Task: estimate the r²SCAN result for Bi2Pd3S2 (space group I213).
Answer: perceptual lightness L* 76, a* coordinate in CIELAB color space 1, CIELAB b* 0.00 and chroma (C*_ab) 1

Task: estimate the r²SCAN result for Co3Cr2Zn (space group P4/mmm).
Answer: density of states at the Fermi energy 0.59 per eV per atom